Simulation summary

Formula	Symmetry	System	Method	Remark	Result
tetragonal Sr8BiSb5	I-4	neutral O in an interstitial position (O_{i}), 28-atom supercell, referenced to the pure elements	GGA-PBEsol	doubtful: a reported test of magnetic order or of stability may not show what is said of it	formation enthalpy -2.79 eV
tetragonal ZrMnPt2	I-4m2	-	GGA-PBEsol	-	total magnetic moment per atom 0.90 μB per atom
trigonal TaPt2S3Se3	P3m1	neutral S antisite on the Se site (SSe) (site 2 of 3), 36-atom simulation cell	r²SCAN	-	electronic density of states near the Fermi level (within about 0.4 eV) 0.225 states/eV per atom
La3Y2	R-3m	-	LDA	-	electronic density of states near the Fermi level (within about 0.2 eV) 1.598 states/eV per atom
monoclinic Ag2Al	C2/m	(100) face, t_film = 19.8 Å	HSE06	-	work function φ 4.16 eV
HfTiNiSi2	I-4m2	-	PET-OMat-S+D3(BJ) (machine-learned potential)	-	volume 14.8 Å^3/atom
YScAu2Ge2	P3m1	(11-20) surface, 6.5 Å film	HSE06	doubtful: it includes the strain energy of another functional's geometry	surface energy γ 1.42 J m-2
CrMn2Ni	Fm-3m	(110) surface, 4.0 Å film	r²SCAN	-	work function φ 4.18 eV
trigonal Ag2Cu7	P-31m	-	PET-OMat-S (machine-learned potential)	-	formation energy per atom 0.08 eV/atom
monoclinic K2CdSbH	P2_1/m	-	rMS-RPBEl	doubtful	hole eff. mass (directional harmonic avg.) 0.403 m_e
tetragonal V4Cr5	I4/mmm	(110) face, t_film = 18.3 Å	PET-OMat-S (machine-learned potential)	-	surface energy γ 2.82 J m-2
monoclinic BaSrCrO4	P2_1/m	-	GGA-PBEsol	without LO-TO splitting	ω_max(Γ) 736 cm^-1
Pd2AuSnSb	P3m1	neutral Sb vacancy, 30-atom cell, from the pure elements	BEEF-vdW	doubtful: it includes the strain energy of another functional's geometry	formation enthalpy 0.98 eV
hexagonal Sc3Ir2NiSn3	P-62m	-	HSE06	-	bulk modulus 140 GPa
TaWSSe3	P3m1	-	HSE06+D3(BJ)	-	electronic density of states near the Fermi level (within about 0.4 eV) 0.287 states/eV per atom
trigonal Mo3SnS5Se3	P3m1	neutral Se antisite on the Mo site (SeMo) (next to 6 S), 36-atom simulation cell	rVV10	doubtful	net spin magnetization integrated over the cell 0.228 μB; largest atomic spin magnetic moment 0.084 μB
monoclinic TiPtS2Se2	Pm	Te dopant on a Se site (TeSe) (next to 1 Pt and 2 Ti), sublattice concentration 1/8	r²SCAN	doubtful: it includes the strain energy of another functional's geometry	substitution energy 0.42 eV
tetragonal Ca2GaBi4	I4/mmm	neutral Bi vacancy (VBi), 28-atom supercell, referenced to the pure elements	GGA-PBEsol	doubtful	formation enthalpy 0.81 eV
monoclinic WSi7C8	Pm	B dopant on a C site (BC) (site 2 of 8), sublattice concentration 1/16	HSE06	-	electronic density of states near the Fermi level (within about 0.4 eV) 0.128 states/eV per atom
tetragonal Nb3Ru4Al	P4/mmm	(110) face, t_film = 8.7 Å	HSE06	doubtful: it includes the strain energy of another functional's geometry	surface energy γ 2.31 J m-2
CdHgSe2	Cm	-	SevenNet-0+D3(BJ) (machine-learned potential)	-	formation energy per atom -0.37 eV/atom
tetragonal Mg5PdAl	P4/mmm	Sn dopant on a Mg site (SnMg) (14-fold site), sublattice concentration 1/20	SevenNet-l3i5 (machine-learned potential)	-	substitution energy 0.04 eV
orthorhombic Ti3TaMo8	Immm	(001) face, t_film = 4.8 Å	r²SCAN	-	electronic density of states near the Fermi level (within about 0.2 eV) 1.377 states/eV per atom
La2Se3	R-3c	(0001) surface, 13.0 Å film	MS0	doubtful: it includes the strain energy of another functional's geometry	surface energy γ 0.28 J m-2